We ran DFT (r2SCAN) on a Ga atom (with a share of the trapped electrons; neighbours O at 1.86, 1.90 and 1.99 Å; nearest metal Ga at 2.41 Å; 3.02 Å from the defect) at interstitial H (charge -1; as a hydroxyl; nearest metals Ga at 2.6 Å, Ga at 2.7 Å, Ga at 2.8 Å, Ga at 2.9 Å and Ga at 3.0 Å) in amorphous In-Ga-O with In:Ga = 1:5 (remark: a learned potential made the glass; metals trap two of the electrons, and in HSE06 such forms are almost never as stable as charge +1; includes a lasting rearrangement of the glass) and found that its sphere-projected s population difference for the same atom (defective minus defect-free) is 0.10.
When Ca on Zr's site next to Si on Zr's site in monoclinic ZrO2 (P21/c) (charge -1, spin 1/2, about C1 symmetry, nucleus: O with 3 Zr at 2.03 to 2.14 Å, 2.73 Å from the atom with the most spin) is calculated with r2SCAN on HSE06 geometries (remark: this charge is never the stable one; in a test radical the isotropic part was over 25% off the all-electron value), the ¹⁷O hyperfine coupling (Axx + Ayy + Azz)/3 is -8.00 MHz and the anisotropic ¹⁷O hyperfine coupling constant b (A∥ = a + 2b) is -6.05 MHz.
We ran rev-vdW-DF2 on Al(N(CH3)2) on the Al/Ru-terminated RuAl(110) surface and found that its minimum adsorbate–surface Al–Ru distance is 2.47 Å, its shortest aluminum-aluminum bond from adsorbate to surface is 2.84 Å, its length of the Al–N bond in the adsorbed state is 1.79 Å and its length of the C–N bond in the adsorbed state is 1.45 Å.
When a free-standing 1.13 nm thick (11-20) film of MoP (P-6m2) (7 atomic layers, with 5.6 Cl atoms/nm² adsorbed in an ordered layer on the top face) is calculated with RPBE on rescaled r2SCAN geometries (remark: not checked against measurements; the adsorbed atoms are so close that they probably repel and overlap), the E_ads per Cl atom (vs. ½ Cl2, negative = exothermic, ZPE excluded) is -2.20 eV.
We ran PBEsol (partly with r2SCAN force constants) + T-matrix on Zn on a lattice site in cubic diamond (C) (charge state 0, 2 unpaired spins) (remark: not checked against measurements; leaves out scattering by the defect's spin or reorientation; rough, as its spin state depends on the k-points) and found that its ν_res, lowest resonant scattering frequency of phonons, sharp or broad, from phase shifts is 3.5 THz.
We ran ωB97M-V/SMD//B3LYP-D4 on the first transition state in the aqueous cleavage of the Si-O bond of Si(OH)2F-OH by H2F3⁻ (3 further explicit waters, etchant at 1 mol/L, associative path; at this point: Si-F forms) and found that its bond order (Wiberg) of the Si–O linkage to the departing fragment is 0.75, its charge of the central Si in Knizia's intrinsic atomic orbital scheme is 1.96 e, its charge of the departing O atom in the intrinsic atomic orbital basis is -0.91 e and its Wiberg bond index of the forming Si–F bond is 0.20.
When a free-standing (101) nanofilm (thickness 1.13 nm) of W2N (tungsten nitride) (#141) (18 layers of atoms, both sides ending in W and cut 0.94 Å out from the next N/W plane) is calculated with DFT (r2SCAN) (remark: not checked against measurements; magnetic here, unlike the bulk, perhaps spuriously), the energy ΔE above the bulk crystalline phase (T = 0 K) is 0.424 eV/atom and the energy relative to bulk, normalised to the nominal surface area (T = 0 K) is 3.18 J m⁻².
When the aqueous oxidation of the Si-B bond of SiH2(OH)-BH3⁻ (a cluster model of boron-doped silicon) by H2O2 with NH3 (3 further explicit waters, etchant at 1 mol/L, its parts already together, one-step oxidation) is calculated with ωB97M-V/SMD//B3LYP-D4 (remark: this method missed its lab check; the change with temperature is unreliable), the Gibbs free energy of activation ΔG‡ at 80 °C for the greatest climb from the reactants or any previously reached minimum is 121.0 kJ/mol and the per-bond log10 TST rate (rate in s⁻¹) for 1 M preassociated etchant at T = 80 °C is -5.0.
When a Ga atom (bonded to 5 O; to 4 O without the defect; 3.47 Å from the defect) at interstitial H (charge -1; as a hydroxyl; nearest metals Zn at 2.4 Å, Ga at 2.4 Å, Ga at 2.4 Å, Zn at 2.5 Å and Ga at 2.6 Å) in amorphous Ga-Zn oxide (Ga:Zn = 2:1) is calculated with DFT (r2SCAN) (remark: such values missed their lab check; a learned potential made the glass; metals trap two of the electrons; includes a lasting rearrangement of the glass), the ⁷¹Ga C_Q is 13.4 MHz and the electric-field-gradient (EFG) asymmetry η is 0.65.
We ran PBEsol on HSE06 geometries on Ge on Al's site next to Zn on Al's site in α-Al2O3 (R-3c) (charge -1, spin 1/2, about C3 symmetry) (remark: this charge is never the stable one) and found that its N↑ − N↓ summed over all Al atoms is 0.03 electrons, its N↑ − N↓ summed over all Ge atoms is 0.38 electrons, its N↑ − N↓ summed over all O atoms is 0.59 electrons and its N↑ − N↓ summed over all Zn atoms is 0.00 electrons.
We ran DD-PBE0 on HSE06 geometries on O on As's site next to Sn on Ga's site in zinc-blende GaAs (F-43m) (charge +1, spin 1/2, about C3v symmetry, nucleus: Ga with 4 As at 2.45 to 2.46 Å, 8.11 Å from the atom with the most spin, mean of 3 alike) (remark: this charge is never the stable one) and found that its ∫(ρ↑ − ρ↓) dV over the atom's Voronoi cell is 0.006 electrons.
When the conversion of H2O + Mo(O)2(OH)(NHMo(O)2(OH)) to Mo(O)2(OH)(NH2) + Mo(O)2(OH)2 in water (pure water as a continuum only, non-dissociated solutes at 1 mol/L) is calculated with DLPNO-CCSD(T)/CBS//B3LYP-D4 plus ωB97M-V/SMD solvation (remark: checked against only a few measurements), the change in Gibbs energy on reaction at 25 °C is -68.4 kJ/mol.